r2SCAN predicts that CsKZn2P2 [P-3m1] (on the lattice of CsKZn2As2) has a shear modulus (Hill average) of 23.93 GPa, a Young's modulus (Hill average) of 55.31 GPa, an elastic constant C11 of 81.13 GPa, an elastic constant C12 of 11.98 GPa and an elastic constant C13 of 4.88 GPa.
PET-OMat-S (machine-learned potential) predicts that Ag4Au5Cu [P2/m] has a shear modulus (Hill average) of 21.19 GPa, a Young's modulus (Hill average) of 59.82 GPa, a Poisson's ratio (Hill average) of 0.411, a longitudinal speed of sound in a polycrystal of 3.145 km/s, a transverse speed of sound in a polycrystal of 1.221 km/s and an elastic Debye temperature of 159.4 K.
PBEsol predicts that CuSnCl3 [Pm, no. 6] has a shear modulus (Hill average) of 7.17 GPa, a Young's modulus (Hill average) of 18.33 GPa, a Poisson's ratio (Hill average) of 0.279, a longitudinal speed of sound in a polycrystal of 2.543 km/s and a transverse speed of sound in a polycrystal of 1.409 km/s.
PET-OMat-S (machine-learned potential) predicts that Rh3Ni5 [I-4m2] has a shear modulus (Hill average) of 90.92 GPa, a Young's modulus (Hill average) of 236.0 GPa, an elastic constant C11 of 258.5 GPa, an elastic constant C12 of 161.1 GPa, an elastic constant C13 of 157.2 GPa and an elastic constant C33 of 281.8 GPa.
PET-MAD-S 1.6 (machine-learned potential) gives Hf3Mo4 [I4/mmm, no. 139] a shear modulus (Hill average) of 58.59 GPa, a Young's modulus (Hill average) of 155.2 GPa, an elastic constant C11 of 238.8 GPa, an elastic constant C12 of 103.5 GPa, an elastic constant C13 of 101.9 GPa and an elastic constant C33 of 237.5 GPa.
PET-OMat-S+D3(BJ) (machine-learned potential) gives Hf3SnS7Se [P3m1, no. 156] a shear modulus (Hill average) of 27.29 GPa, a Young's modulus (Hill average) of 67.06 GPa, an elastic constant C11 of 137.8 GPa, an elastic constant C12 of 33.15 GPa, an elastic constant C13 of 11.50 GPa and an elastic constant C33 of 44.54 GPa.
PBEsol gives Ga2BP2As [I-4m2, no. 119] a shear modulus (Hill average) of 60.88 GPa, a Young's modulus (Hill average) of 151.2 GPa, an elastic constant C11 of 185.0 GPa, an elastic constant C12 of 37.02 GPa and an elastic constant C13 of 65.32 GPa.
PET-MAD-S 1.6+D3(BJ) (machine-learned potential) predicts that IrTeF [P3m1, no. 156] has a shear modulus (Hill average) of 26.70 GPa, a Young's modulus (Hill average) of 70.41 GPa, an elastic constant C11 of 158.6 GPa, an elastic constant C12 of 81.18 GPa, an elastic constant C13 of 44.77 GPa and an elastic constant C33 of 50.95 GPa.